Calculated properties

ScGa5N6 (Cm) by MACE-MPA-0 (machine-learned potential) -> energy of formation -0.69 eV/atom
orthorhombic Sr₃HfSn₂S₉ (Cmmm, #65) by DFT (PBE) (remark: doubtful: it includes the strain energy of another functional's geometry) -> energy of formation -1.06 eV/atom